Simulation summary

Ni$_4$Cu$_4$Al(3 0 1) slab (No. 139) / r2SCAN (remark: on (301), O next to Al, H to Al and Ni) / r2SCAN E$_{act}$ for surface dissociation of H$_2$O (gas-phase initial state) 0.03 eV / r2SCAN activation energy for dissociation of adsorbed H$_2$O 0.50 eV / E$_{TS}$ for H$_2$O dissociation in r2SCAN 0.03 eV
Zr₂AuN (No. 63), (010) surface / r2SCAN (remark: on (010), with the saddle 0.19 eV below the gas) / r2SCAN E$_{act}$ for surface dissociation of H$_2$O (gas-phase initial state) 0.00 eV
Ta$_7$Nb$_2$Au$_4$C$_6$(0 0 1) slab (No. 10) / r2SCAN (remark: on (001), next to Au) / r2SCAN E$_{act}$ for surface dissociation of H$_2$O (gas-phase initial state) 1.23 eV / r2SCAN activation energy for dissociation of adsorbed H$_2$O 1.51 eV / E$_{TS}$ for H$_2$O dissociation in r2SCAN 1.23 eV / r²SCAN co-adsorption energy of adjacent H$_2$O fragments 0.46 eV
Au3Ti6N4 (R3m), (0001) surface / r2SCAN (remark: on the second side of (0001), next to Au) / r2SCAN E$_{act}$ for surface dissociation of H$_2$O (gas-phase initial state) 1.61 eV / r2SCAN activation energy for dissociation of adsorbed H$_2$O 1.87 eV / E$_{TS}$ for H$_2$O dissociation in r2SCAN 1.61 eV
Hf$_3$Ga$_2$B$_4$(0001) slab (No. 187) / r2SCAN (remark: on (0001), next to Ga) / r2SCAN E$_{act}$ for surface dissociation of H$_2$O (gas-phase initial state) 0.29 eV / r2SCAN activation energy for dissociation of adsorbed H$_2$O 0.69 eV / E$_{TS}$ for H$_2$O dissociation in r2SCAN 0.29 eV / r²SCAN co-adsorption energy of adjacent H$_2$O fragments -0.45 eV
Ru2PS3 (P21), (001) surface / r2SCAN (remark: on (001), O next to Ru, H to S) / r2SCAN E$_{act}$ for surface dissociation of H$_2$O (gas-phase initial state) 0.41 eV / r2SCAN activation energy for dissociation of adsorbed H$_2$O 1.19 eV / E$_{TS}$ for H$_2$O dissociation in r2SCAN 0.41 eV / r²SCAN co-adsorption energy of adjacent H$_2$O fragments 0.38 eV
TaNi5PdTe2 (C2/m), (100) surface / r2SCAN (remark: on (100), next to Pd) / r2SCAN E$_{act}$ for surface dissociation of H$_2$O (gas-phase initial state) 1.64 eV / r2SCAN activation energy for dissociation of adsorbed H$_2$O 1.91 eV / E$_{TS}$ for H$_2$O dissociation in r2SCAN 1.64 eV / r²SCAN co-adsorption energy of adjacent H$_2$O fragments 1.40 eV
TaW2Pd (P4/nmm), (001) surface / r2SCAN (remark: on (001), O next to Pd, H to Pd and Ta) / r2SCAN E$_{act}$ for surface dissociation of H$_2$O (gas-phase initial state) 0.45 eV / r2SCAN activation energy for dissociation of adsorbed H$_2$O 0.94 eV / E$_{TS}$ for H$_2$O dissociation in r2SCAN 0.45 eV
Hf$_{11}$Au$_6$N$_6$(0 0 1) slab (No. 59) / r2SCAN (remark: on (001), next to Au) / r2SCAN E$_{act}$ for surface dissociation of H$_2$O (gas-phase initial state) 1.16 eV / r2SCAN activation energy for dissociation of adsorbed H$_2$O 1.53 eV / E$_{TS}$ for H$_2$O dissociation in r2SCAN 1.16 eV / r²SCAN co-adsorption energy of adjacent H$_2$O fragments 0.60 eV
Zr$_2$CSb$_2$(0001) slab (No. 164) / r2SCAN (remark: on (0001), next to Sb) / r2SCAN E$_{act}$ for surface dissociation of H$_2$O (gas-phase initial state) 2.19 eV / r2SCAN activation energy for dissociation of adsorbed H$_2$O 2.31 eV / E$_{TS}$ for H$_2$O dissociation in r2SCAN 2.19 eV / r²SCAN co-adsorption energy of adjacent H$_2$O fragments 2.16 eV
NbRh$_5$P(0 0 1) slab (No. 123) / r2SCAN (remark: on (001), next to Rh) / r2SCAN E$_{act}$ for surface dissociation of H$_2$O (gas-phase initial state) 0.32 eV / r2SCAN activation energy for dissociation of adsorbed H$_2$O 0.63 eV / E$_{TS}$ for H$_2$O dissociation in r2SCAN 0.32 eV / r²SCAN co-adsorption energy of adjacent H$_2$O fragments -0.34 eV
L12 Pd$_3$Au(1 1 1) slab / r2SCAN (remark: on (111), nearest to Pd) / r2SCAN E$_{act}$ for surface dissociation of H$_2$O (gas-phase initial state) 0.80 eV / r2SCAN activation energy for dissociation of adsorbed H$_2$O 1.16 eV / E$_{TS}$ for H$_2$O dissociation in r2SCAN 0.8 eV / r²SCAN co-adsorption energy of adjacent H$_2$O fragments 0.12 eV
Ru$_4$ZnGa$_2$Sn(1 1 2) slab (No. 123) / r2SCAN (remark: on (112), next to Ru) / r2SCAN E$_{act}$ for surface dissociation of H$_2$O (gas-phase initial state) 0.38 eV / r2SCAN activation energy for dissociation of adsorbed H$_2$O 0.85 eV / E$_{TS}$ for H$_2$O dissociation in r2SCAN 0.38 eV
PbZn$_4$SnO$_4$(0 0 1) slab (No. 1) / r2SCAN (remark: on the ZnO side of (001), with the saddle 0.39 eV below the gas) / r2SCAN E$_{act}$ for surface dissociation of H$_2$O (gas-phase initial state) 0.00 eV
Ni$_5$Pt$_{10}$CuZn$_3$Al(1 1 -3) slab (No. 6) / r2SCAN (remark: on the first side of (11−3), with the saddle 0.14 eV below the gas) / r2SCAN E$_{act}$ for surface dissociation of H$_2$O (gas-phase initial state) 0.00 eV
Ti$_{13}$Sn$_8$N$_7$(0001) slab (No. 166) / r2SCAN (remark: on the first side of (0001), next to Sn) / r2SCAN E$_{act}$ for surface dissociation of H$_2$O (gas-phase initial state) 1.24 eV / r2SCAN activation energy for dissociation of adsorbed H$_2$O 1.34 eV / E$_{TS}$ for H$_2$O dissociation in r2SCAN 1.24 eV